Simulation summary

compound & symmetry & lab value & functional & bulk elastic modulus [GPa] \\
\hline
TiNbGe & P-62m & - & PBEsol & 173 \\
Ag4Pt2Cu3 & Fmm2 & - & EAM (force field) & 133 \\
MgHgZn2Te2Se2 & P1 & - & HSE06 & 48 \\
Zn3SrHg4O8 & R-3m & - & PBEsol & 97 \\
U4Sb4BiAs3 & I-42m & - & PET-OMat-S (machine-learned potential) & 76 \\
SnRhCoSc & Pmmm & - & r²SCAN & 145 \\
Co4Nb2ZrGe4 & Immm & - & SevenNet-0 (machine-learned potential) & 166 \\
A15 Nb3Te & - & - & PBEsol & 183 \\
CuSrO4 & P-1 & - & SevenNet-0 (machine-learned potential) & 48 \\
SrPb2Te2Se & Immm & - & r²SCAN & 42 \\
ZnHgMgS3 & Imm2 & - & PBEsol & 65 \\
Hf2Zr2NbN5 & I4mm & - & MACE-MPA-0 (machine-learned potential) & 272 \\
WMoNb10 & C2/m & - & PBEsol & 199 \\
Mo4W3Nb2 & P-3m1 & - & PET-OMat-S (machine-learned potential) & 251 \\
Sn3Mg6Ba2 & P-62m & - & PBEsol & 36 \\
Au8Pd2Y & C2/m & - & PBEsol & 158 \\
Hg2CdSSe2 & Cmc21 & - & PET-OMAD-S (machine-learned potential) & 53 \\
cubic SrTiO3 & Pm-3m & bulk modulus = 173.3 GPa (cubic perovskite) & AM05 & 186 \\
Sn2Ru3Sc & P-3m1 & - & PBEsol & 193 \\
Pt6ZnMg & Fm-3m & - & LDA & 246 \\
Zn2HgMgSe3S & Cm & - & PBEsol & 58 \\
HgCu2SiS3Se & Cm & - & PET-OMat-S (machine-learned potential) & 68 \\
Ru3CoV4 & Im-3m & - & HSEsol & 247 \\
Mn2FeCo & R3m & - & MEAM (force field) & 163 \\
Li4Tl2ICl5 & I-42m & - & HSE06 & 18 \\
Pd2Te2SeS & P3m1 & - & rVV10 & 63 \\
Ga2BaTe4 & Cccm & - & PBEsol & 24 \\
GaZnNi2Sc4 & R-3m & - & PET-OMat-S (machine-learned potential) & 90 \\
AgCuSnTe3 & P21/m & - & PET-OMat-S (machine-learned potential) & 38 \\
AlRu3IrTa3 & I4mm & - & PET-OMat-S (machine-learned potential) & 231 \\
GaCoGe & F-43m & - & PBEsol & 140 \\
PbSbO2I & Cmcm & - & HSE06 & 44 \\